DFT results

Compound & Theory & Result \\
\hline
film of SnTe(100) on Si(111), fit 2 & r²SCAN+rVV10 & minimum interfacial distance 2.54 Å \\
film of Ti$_2$AlN(0001) on Bi$_2$TeO$_5$(100) & r²SCAN+rVV10 & minimum interfacial distance 1.92 Å; interface dipole Δ 0.127 eV \\
Fm-3m Ag(100) on F-43m GaN(100) & r²SCAN+rVV10 & minimum interfacial distance 2.17 Å; interface dipole Δ -2.83 eV \\
Fm-3m CoSi2(110) on Cmc21 SrBi2Ta2O9(100) & r²SCAN+rVV10 & minimum interfacial distance 1.65 Å \\
Cmcm TiSi2(010) on Cmcm HfGe2(010) & r²SCAN+rVV10 & minimum interfacial distance 2.44 Å \\
Pnma ZrPtGe(001) on C2/c Y2SiO5(10-1) & r²SCAN+rVV10 & minimum interfacial distance 2.19 Å; interface dipole Δ 0.669 eV \\
film of Cu(100) on BaCu$_2$O$_2$(001) & r²SCAN+rVV10 & minimum interfacial distance 2.06 Å; interface dipole Δ 2.00 eV \\
film of NiS(10$\bar{1}$1) on La$_2$Pd$_2$O$_5$(110) & r²SCAN+rVV10 & minimum interfacial distance 1.94 Å; interface dipole Δ 2.00 eV \\